Computed values

DFT (r2SCAN) gives Tb2Pd2Pb [P4/mbm] a Bader partial charge averaged over Tb sites of 1.56 e, a Bader partial charge averaged over Pd sites of -1.23 e and a Bader partial charge averaged over Pb sites of -0.67 e.
r2SCAN+U gives double perovskite La2CoIrO6 a Bader partial charge averaged over La sites of 2.16 e, a Bader partial charge averaged over Co sites of 1.41 e, a Bader partial charge averaged over Ir sites of 1.67 e and a Bader partial charge averaged over O sites of -1.23 e.
r2SCAN+rVV10 gives C10H20O3S2 [P-1, No. 2] a Bader partial charge averaged over C sites of 0.27 e, a Bader partial charge averaged over H sites of 0.04 e, a Bader partial charge averaged over O sites of -1.12 e and a Bader partial charge averaged over S sites of -0.05 e.
DFT (r2SCAN) predicts that MgAgAl3 [P21/m] has a Bader partial charge averaged over Mg sites of 1.56 e, a Bader partial charge averaged over Ag sites of -2.01 e and a Bader partial charge averaged over Al sites of 0.15 e.